Simulation summary

DFT-HSE06 run on HfZr2Se6 (space group P-3m1) finished: computed minimum direct band gap = 1.78 eV
r²SCAN+U run on Mg2MnSbO6 (space group P1, No. 1) finished: average volume per atom = 10.6 Å³ per atom
DFT-r2SCAN run on palladosilicide (palladium silicide) finished: minimum over directions of the phonon-limited resistivity ρ at room temperature (r2SCAN, with SOC correction if any) = 17.96 μΩ-cm
DFT-HSE06 run on chalcopyrite magnesium silicon arsenide (space group I-42d, No. 122) finished: κ_ph(300 K) along a from HSE06 Boltzmann transport calculations = 19.93 W/m·K, κ_L along b at room temperature (BTE, HSE06) = 19.93 W/m·K, HSE06 lattice thermal conductivity κ_lat in the c direction at room temperature from the phonon Boltzmann equation = 19.91 W/m·K, Λ_50 at room temperature (phonon BTE, HSE06) = 227.3 nm, HSE06-BTE average κ_lat at room temperature with no isotope scattering = 20.16 W/m·K, relative contribution of four-phonon processes to the scattering of heat-carrying modes at room temperature, from the Boltzmann transport equation with HSE06 = 11.0 %